Simulation summary

[r2SCAN+rVV10] TiO2(110) (P42/mnm)/SiC(110) (F-43m) stack: work of interfacial separation = 1.84 J m-2, d_min (film–substrate) = 1.45 Å, interfacial dipole energy = -0.0747 eV
[r2SCAN+rVV10] V3B2(100)/SnF3(110) stack (remark: this method failed a lab check: work of separation): work of interfacial separation = 2.47 J m-2
[r2SCAN+rVV10] cubic LaAlO3(110)/Bi2In4S9(100) stack: work of interfacial separation = 0.645 J m-2, d_min (film–substrate) = 2.07 Å, interfacial dipole energy = -0.348 eV
[r2SCAN+rVV10] LuNbO4(110)/BP(110) stack: work of interfacial separation = 0.967 J m-2, d_min (film–substrate) = 1.49 Å, interfacial dipole energy = -1.37 eV
[r2SCAN+rVV10] Rh(111)/Ba3P2O8(0001) stack, coincidence cell 2 (remark: this method failed a lab check: work of separation): work of interfacial separation = 0.503 J m-2
[r2SCAN+rVV10] Ta2Si(101)/MgWO4(010) stack (remark: this method failed a lab check: work of separation): work of interfacial separation = 1.16 J m-2
[r2SCAN+rVV10] Ge2Sb2Te5(0001)/Rb2TeCl6(111) stack: work of interfacial separation = 0.227 J m-2, d_min (film–substrate) = 3.70 Å, interfacial dipole energy = 0.141 eV
[r2SCAN+rVV10] ZrS3(001)/LiAlSi(110) stack: work of interfacial separation = 0.813 J m-2, d_min (film–substrate) = 2.16 Å, interfacial dipole energy = 1.18 eV
[r2SCAN+rVV10] AlTi4N3(0001)/ZnSe(111)A stack (remark: this method failed a lab check: work of separation): work of interfacial separation = 2.36 J m-2
[r2SCAN+rVV10] I4/mmm BaO2(001) on Pa-3 FeS2(100): work of interfacial separation = 0.596 J m-2, d_min (film–substrate) = 3.07 Å, interfacial dipole energy = -0.568 eV
[r2SCAN+rVV10] Im-3m Na(110) on Pmmn TaNi3(100), fit 4: work of interfacial separation = 1.57 J m-2, d_min (film–substrate) = 2.66 Å, ΔΦ (film relative to the substrate) = -2.06 eV
[r2SCAN+rVV10] MoSi2(001)/Cu2GeS3(010) stack (remark: this method failed a lab check: work of separation): work of interfacial separation = 1.40 J m-2
[r2SCAN+rVV10] P-3m1 La2O2Se(01-11) on R-3m KLaO2(10-14), fit 2: work of interfacial separation = 0.653 J m-2, d_min (film–substrate) = 2.37 Å, interfacial dipole energy = 1.56 eV
[r2SCAN+rVV10] PbI2(0001) [4H polytype]/Ge(111) stack: work of interfacial separation = 0.265 J m-2, d_min (film–substrate) = 3.22 Å, interfacial dipole energy = -0.496 eV
[r2SCAN+rVV10] hexagonal YSi2(10-10)/Sc2Te3(001) stack (remark: this method failed a lab check: work of separation): work of interfacial separation = 0.700 J m-2
[r2SCAN+rVV10] Tc(0001)/K2PtS2(011) stack (remark: this method failed a lab check: work of separation): work of interfacial separation = 1.04 J m-2
[r2SCAN+rVV10] Al(100)/monoclinic MoO2(010) stack, coincidence cell 4: work of interfacial separation = 2.43 J m-2, d_min (film–substrate) = 1.72 Å, ΔΦ (film relative to the substrate) = -1.71 eV
[r2SCAN+rVV10] BP(110)/CaTiO3(001) stack: work of interfacial separation = 1.44 J m-2, d_min (film–substrate) = 1.47 Å, interfacial dipole energy = 2.05 eV
[r2SCAN+rVV10] BaMg2P2(0001)/SrTiO3(110) stack: work of interfacial separation = 0.913 J m-2, d_min (film–substrate) = 1.96 Å, interfacial dipole energy = 0.287 eV
[r2SCAN+rVV10] Au(001)/Al2O3(0001) (corundum structure) (remark: this method failed a lab check: a work of adhesion's change between two substrates): work of separation (WoS) = 0.980 J m-2, work of adhesion Wad (at most 2γ_metal) = 0.980 J m-2, contact angle θ = 107 deg [expt.: Au on Al2O3: work of adhesion = 0.53 J/m² (polycrystal, sintered at 1000 C in air)]
[r2SCAN+rVV10] Fm-3m YH2(110) on P42/mnm TiO2(110) (remark: this method failed a lab check: work of separation): work of interfacial separation = 1.80 J m-2
[r2SCAN+rVV10] Na2O(110)/Ge(110) stack, coincidence cell 2: work of interfacial separation = 1.44 J m-2, d_min (film–substrate) = 1.93 Å, interfacial dipole energy = -3.48 eV
[r2SCAN+rVV10] hexagonal MoS2(0001)/InGaO3(0001) stack: work of interfacial separation = 0.297 J m-2, d_min (film–substrate) = 3.13 Å, interfacial dipole energy = -0.248 eV
[r2SCAN+rVV10] Cr(110)/CoSi2(110) stack: work of interfacial separation = 4.10 J m-2, d_min (film–substrate) = 2.45 Å, ΔΦ (film relative to the substrate) = -0.545 eV